Simulation summary

- Hf13Zn14AgO42 [P1, No. 1]: HSE06 (remark: the magnetic order is undecided) highest magnetic moment on any atom 0.32 μ_B, magnetization 0.01 T